Simulation summary

Q: What does r2SCAN meta-GGA give for Hg3YLu2 (space group P-3m1, no. 164)?
A: The bulk modulus is 78 GPa.

Task: estimate the r²SCAN+rVV10 result for CrMn2TlO6 (space group P-1, no. 2).
Answer: bulk modulus 51 GPa